DFT results

At the RPBE on rescaled r2SCAN geometries level, an additional O atom in a-TiSi (in one cell, at the highest saddle of the easiest endless path, with nearby atoms Si 1.69, Ti 2.00, Ti 2.06 Å away, without zero-point energy) (remark: not checked against measurements; a site's energy may be too low, if the glass itself settled; for H in metallic glasses such barriers are mostly above the measured ones; a learned potential made the glass) shows an activation energy of the diffusion coefficient of 1.64 eV.
According to PBEsol on rescaled r2SCAN geometries, an extra F atom in amorphous TiSi (in one cell, at the highest saddle of the easiest endless path, with nearby atoms Ti 2.10, Ti 2.12, Ti 2.19, Si 2.28 Å away, without zero-point energy) (remark: not checked against measurements; a most stable site has a host atom moved to another place, and a lower one may have been missed; for H in metallic glasses such barriers are mostly above the measured ones; a learned potential made the glass) has an activation energy of the diffusion coefficient of 1.84 eV.
At the PBEsol on rescaled r2SCAN geometries level, an additional Cl atom in a-TaN (avg. over cells, w/o ZPE) (remark: not checked against measurements; an unconverged hop may be higher; a most stable site has a host atom moved to another place, and a lower one may have been missed; the glass itself settled at a site, which makes this unsure; the glass itself settled at a saddle, which makes this unsure; leaves out a cell with no converged saddle; for H in metallic glasses such barriers are mostly above the measured ones; a learned potential made the glass) shows an activation energy of the diffusion coefficient of 4.50 eV.
At the PBEsol on rescaled r2SCAN geometries level, an additional Cl atom in a-Ta2N (in one cell, at the highest saddle of the easiest endless path, with nearby atoms Ta 2.33, Ta 2.45, Ta 2.54, N 2.55, N 2.59, Ta 2.77, Ta 2.79 Å away, without zero-point energy) (remark: not checked against measurements; the glass itself settled at a site, which makes this unsure; a saddle's energy may be too low, if the glass itself settled; a most stable site has a host atom moved to another place, and a lower one may have been missed; an unconverged hop may be higher; for H in metallic glasses such barriers are mostly above the measured ones; a learned potential made the glass) shows an activation energy of the diffusion coefficient of 3.31 eV.
According to r2SCAN meta-GGA, an additional F atom in a-Ta2N (in one cell, at the highest saddle of the easiest endless path, with nearby atoms Ta 2.03, Ta 2.08, Ta 2.27, N 2.31 Å away, without zero-point energy) (remark: not checked against measurements; a cell of the glass isn't fully settled; a most stable site has a host atom moved to another place, and a lower one may have been missed; for H in metallic glasses such barriers are mostly above the measured ones; a learned potential made the glass) has an activation energy of the diffusion coefficient of 3.21 eV.
According to r2SCAN meta-GGA, an additional O atom in a-TaC (avg. over cells, w/o ZPE) (remark: not checked against measurements; the glass itself settled at a site, which makes this unsure; a most stable site has a host atom moved to another place, and a lower one may have been missed; for H in metallic glasses such barriers are mostly above the measured ones; a learned potential made the glass) has an activation energy of the diffusion coefficient of 3.44 eV.
According to RPBE on rescaled r2SCAN geometries, an extra C atom in amorphous W2N (mean over cells, without zero-point energy) (remark: not checked against measurements; the glass itself settled at a site, which makes this unsure; for H in metallic glasses such barriers are mostly above the measured ones; a learned potential made the glass) has an activation energy of the diffusion coefficient of 2.65 eV.
At the RPBE on rescaled r2SCAN geometries level, an additional O atom in a-Ir45Ta55 (in one cell, at the highest saddle of the easiest endless path, with nearby atoms Ta 2.01, Ta 2.04, Ta 2.12, Ir 2.21 Å away, without zero-point energy) (remark: not checked against measurements; a site's energy may be too low, if the glass itself settled; for H in metallic glasses such barriers are mostly above the measured ones; a learned potential made the glass) shows an activation energy of the diffusion coefficient of 2.11 eV.
According to RPBE on rescaled r2SCAN geometries, an additional F atom in a-Ti37Al27C36 (avg. over cells, w/o ZPE) (remark: not checked against measurements; a cell of the glass isn't fully settled; the glass itself settled at a site, which makes this unsure; a site's energy may be too low, if the glass itself settled; a most stable site has a host atom moved to another place, and a lower one may have been missed; for H in metallic glasses such barriers are mostly above the measured ones; a learned potential made the glass) has an activation energy of the diffusion coefficient of 1.40 eV.
At the r2SCAN meta-GGA level, an additional F atom in a-MoN (in one cell, at the highest saddle of the easiest endless path, with nearby atoms Mo 2.06, Mo 2.07, Mo 2.14, N 2.21, N 2.23, N 2.33, Mo 2.51 Å away, without zero-point energy) (remark: not checked against measurements; a most stable site has a host atom moved to another place, and a lower one may have been missed; for H in metallic glasses such barriers are mostly above the measured ones; a learned potential made the glass) shows an activation energy of the diffusion coefficient of 3.06 eV.
According to r2SCAN meta-GGA, an extra O atom in amorphous WSi2 (mean over cells, without zero-point energy) (remark: not checked against measurements; the glass itself settled at a site, which makes this unsure; for H in metallic glasses such barriers are mostly above the measured ones; a learned potential made the glass) has an activation energy of the diffusion coefficient of 2.48 eV.